## Zr3Cu4Si2 (space group P-62m)
PBEsol results
phonon-limited electrical resistivity at 300 K in the lowest-resistivity direction: 73.05 μΩ-cm
maximum-to-minimum directional resistivity ratio: 1.16
phonon contribution to the electrical resistivity at 77 K (Ziman formula): 11.08 μΩ-cm
temperature coefficient of resistivity (TCR) due to electron-phonon scattering at 300 K: 0.374 % per K
electron momentum relaxation time at 300 K (Drude model): 14.8 fs
plasma frequency (PBEsol): 2.03 eV

## tetragonal Mg$_{2}$ZrSn (space group P4/mmm, no. 123)
r2SCAN results
theoretical density: 5.06 g/cm³
formation energy ΔE$_{cp}$ relative to the most competing phases: 18 meV atom⁻¹
cohesive energy (E$_{coh}$): 3.41 eV/atom
DOS at E$_{F}$: 0.37 per eV per atom

## monoclinic NiPdSn$_{2}$ (space group P2$_{1}$/m, no. 11)
r2SCAN results
E$_{f}$: -0.3 eV/atom

## monoclinic TiW$_{2}$O$_{8}$ (space group C2/c, no. 15)
r2SCAN, without spin-orbit coupling, over all directions results
conduction-band effective mass: 1.81 mₑ

## monoclinic Ti$_{2}$Si$_{2}$O$_{7}$ (space group C2/m, no. 12), (31$\bar{1}$) face
r2SCAN+rVV10 results
γ$_{surf}$: 1.5 J/m^2

## olivine-type NaGdGeO$_{4}$
HSE06 results
calculated minimum vertical gap between the valence and conduction bands: 5.54 eV
calculated electronic band gap E$_{g}$ with SOC included: 5.42 eV

## rhombohedral RbCrF$_{6}$ (space group R$\bar{3}$, no. 148)
r2SCAN+U results
E$_{f}$: -2.6 eV/atom

## trigonal Tm$_{2}$O$_{2}$S (space group P$\bar{3}$m1, no. 164)
HSE06 results
lattice thermal conductivity along the a axis at 300 K from the Boltzmann transport equation with HSE06: 16.64 W/mK
lattice thermal conductivity along the b axis at 300 K from the Boltzmann transport equation with HSE06: 16.64 W/mK
lattice thermal cond. κ$_{latt}$ ∥ c (T = 300 K, HSE06, Boltzmann eq.): 10.77 W/mK
MFP below which phonons contribute 50% of κ$_{lat}$ at 300 K (HSE06, BTE): 52.0 nm
average lattice thermal conductivity without isotope scattering at 300 K from the Boltzmann transport equation using HSE06: 14.72 W/mK
relative contribution of four-phonon processes to the scattering of heat-carrying modes at 300 K, from the Boltzmann transport equation with HSE06: 4.3 %

## rhombohedral CdAlSbSe (space group R3m, no. 160), temperature: 600, bands: hse06, doping: 19
r2SCAN's bands fitted to HSE06's (with spin-orbit coupling) results
HSE06+SOC band gap of the bands used (negative for band overlap): 1.06 eV

## monoclinic Ti$_{5}$N$_{4}$ (space group C2/m, no. 12)
r2SCAN results
V/N: 10 Å3/atom

## rhombohedral CuSbS$_{3}$ (space group R$\bar{3}$, no. 148), carriers: holes, per-atom: 0.05
PBEsol results
T$_{c}$ at a hole doping level of 0.05 per atom: 0.0 K
T$_{c}$ (anisotropic, 0.05 holes/atom): 0.0 K
EPC constant λ for p-type doping of 0.05 holes/atom: 0.20
logarithmically averaged phonon frequency ω$_{ln}$ for hole doping of 0.05 per atom: 13.5 meV

## CaGa2H2 (space group P-3m1), (10-11) surface
r2SCAN+rVV10 results
γ$_{surf}$: 1.0 J/m^2

## orthorhombic PbBi$_{2}$Nb$_{2}$O$_{9}$
r2SCAN with the gap of HSE06, with independent particles results
k (film, λ = 248 nm): 0.37
film RI at 248 nm: 3.28

## Mg3MnNi8 (space group R3m), (10-14) surface
r2SCAN results
γ$_{surf}$: 1.9 J/m^2

## orthorhombic Ni$_{5}$ZrO$_{4}$(BO$_{3}$)$_{2}$ (space group Pmc2$_{1}$, no. 26)
r2SCAN+U, with HSE06's ε∞ results
static dielectric constant ε$_{0}$: 12

## Heusler Co$_{2}$FeGe (space group Fm$\bar{3}$m, no. 225)
revTPSS results
theoretical density: 9.03 g/cm³
DOS at E$_{F}$: 0.53 per eV per atom